With r2SCAN+rVV10, we obtain for a short-circuited TiN(111)/Hf<sub>0.5</sub>Zr<sub>0.5</sub>O<sub>2</sub>(001)/TiN(111) capacitor with a polar Pca2_1 film and Ti-terminated electrodes (8 cation planes thick, ordered alloy, rock-salt TiN strained to fit the film, abrupt single-domain model, polarization counted from cubic fluorite, with Ta in place of all the outermost cations and 1/2 O added for each outermost cation at its top interface, polarized away from the top interface, planes counted from the interface that the polarization points away from) (remark: not checked against measurements; the film became distorted at an interface) a mean net Bader charge on the cations of cation layer 7 of 2.54 e and a mean net Bader charge on the cations of cation layer 8 of 1.97 e.